Computed values

1. Ca2HFCl2 (space group P-4m2): HSE06+D3(BJ) shear modulus (Hill average) 32.63 GPa, Young's modulus (Hill average) 82.24 GPa, elastic constant C11 107.3 GPa, elastic constant C12 31.41 GPa, elastic constant C13 43.45 GPa, elastic constant C33 69.40 GPa
2. Ag2PbMnCl6 (space group R-3), neutral v_Cl, 30 atoms/cell: PBE0 computed gap between filled and empty levels 1.687 eV, net spin moment of the cell 14 μB, largest spin moment on one atom 4.583 μB
3. BaHBrCl (space group Pm): PBEsol mean electronic relative permittivity 3.330, long-wavelength refractive index (mean over directions) 1.825
4. RbVN2 (space group Fd-3m), neutral Va_V, 32 atoms/cell: HSE06 computed widest gap near the Fermi level 0.635 eV, computed gap between filled and empty levels 0.000 eV, net spin moment of the cell 5 μB, largest spin moment on one atom 0.476 μB
5. ZnPbSi (space group F-43m): r2SCAN density 7.054 g/cm³, mean distance to the nearest neighbour 2.843 Å, mean distance from Zn to its 4 nearest neighbours 2.843 Å, mean distance from Pb to its 4 nearest neighbours 2.843 Å
6. Ru2Al3 (space group I4/mmm), Mn_Al (next to 6 Al and 8 Ru), substituted fraction x = 1/15: r2SCAN density of states within about 0.4 eV of the Fermi level 0.291 states/eV per atom, spin polarisation near the Fermi level 3.63 %, net spin moment of the cell 2.955 μB, largest spin moment on one atom 3.429 μB
7. V2W5 (space group C2/m), (001) surface, 20.6 Å film: MACE-MPA-0 (machine-learned potential) surface energy 3.82 J/m2
8. delafossite CuAlO2 (space group R-3m), Zr_Cu, substituted fraction x = 1/16: PBEsol (remark: doubtful) substitution energy 0.65 eV